Computed values

When RhCl(PF₃)₂* + B* → Rh(PF₃)₂* + BCl* on Rh(211) is calculated with harmonic transition-state theory on optB88-vdW//rev-vdW-DF2 (remark: the same calculation in rev-vdW-DF2 missed its lab check on barriers; the barrier may be far too high, as the path may not begin at the reactant's lowest pose; the path may not begin at the reactant's pose), the log10 of the backward rate constant in s⁻¹ (300 °C, per site at unit coverages) is -0.1.
When SiClI$_{3}$(ads) → SiI$_{3}$(ads) + Cl(ads) on Si-terminated tetragonal WSi$_{2}$(112) is calculated with harmonic transition-state theory on RPBE//rev-vdW-DF2, the log10 of the backward rate constant in s⁻¹ (300 °C, per site at unit coverages) is -2.8 and the log10 of the reaction probability per collision from the gas (300 °C) is -8.9.
We ran harmonic transition-state theory on RPBE//rev-vdW-DF2 on SiFI$_{2}$(ads) → SiFI(ads) + I(ads) on hexagonal MoSi$_{2}$(10$\bar{1}$1) (Si termination) (remark: the surface itself rearranges) and found that its log10 of the backward rate constant in s⁻¹ (300 °C, per site at unit coverages) is 5.9.
We ran harmonic transition-state theory on RPBE//rev-vdW-DF2 on the reaction H2O2* → 2 OH* on Mo(110) (remark: no saddle, as the path falls straight to the products; a reactant or product has no intact minimum) and found that its log10 of the backward rate constant in s⁻¹ (300 °C, per site at unit coverages) is -21.8.
We ran harmonic transition-state theory on optB88-vdW//rev-vdW-DF2 on the reaction MoO(NH)(OH)Cl2* → Mo(NH)(OH)Cl2* + O* on Mo/N-terminated β-Mo2N(001) (remark: the same calculation in rev-vdW-DF2 missed its lab check on barriers; the program warned about an electronic state) and found that its log10 of the backward rate constant in s⁻¹ (300 °C, per site at unit coverages) is 0.0.
We ran harmonic transition-state theory on optB88-vdW//rev-vdW-DF2 on Al(CH₃)₂* + TiI₄* → Al(CH₃)₂I* + TiI₃* on Al₃Ti(110) (Al termination) (remark: the same calculation in rev-vdW-DF2 missed its lab check on barriers; an adsorbate has partly split; the saddle is only one stage's, and another may be higher; DFT didn't follow the whole path; further bonds break past the saddle) and found that its log10 of the backward rate constant in s⁻¹ (300 °C, per site at unit coverages) is 10.1.
We ran harmonic transition-state theory on optB88-vdW//rev-vdW-DF2 on OOH* → OH* + O* on Ir(111) (remark: the same calculation in rev-vdW-DF2 missed its lab check on barriers; no saddle was found on the path) and found that its log10 of the backward rate constant in s⁻¹ (300 °C, per site at unit coverages) is -7.8.
When the dissociation of adsorbed Nb(CH$_{3}$)$_{2}$ into adsorbed Nb(CH$_{3}$) and CH$_{3}$ on the Si-terminated NbSi$_{2}$(10$\bar{1}$2) surface is calculated with harmonic transition-state theory on RPBE//rev-vdW-DF2, the log10 of the backward rate constant in s⁻¹ (300 °C, per site at unit coverages) is 6.2.
We ran harmonic transition-state theory on rev-vdW-DF2 on SiHF$_{2}$* → SiHF* + F* on Ru(0001) (remark: this method missed its lab check on barriers; a bond is so stretched that an adsorbate may be little more than its pieces; further bonds break past the saddle) and found that its log10 of the backward rate constant in s⁻¹ (300 °C, per site at unit coverages) is 10.1.
We ran harmonic transition-state theory on optB88-vdW//rev-vdW-DF2 on the formation of TiF* and an adsorbed fluorine atom from TiF$_{2}$* on silicon-terminated C49-type TiSi$_{2}$(021) (Miller indices for a < c < b) (remark: the same calculation in rev-vdW-DF2 missed its lab check on barriers) and found that its log10 of the backward rate constant in s⁻¹ (300 °C, per site at unit coverages) is 8.2.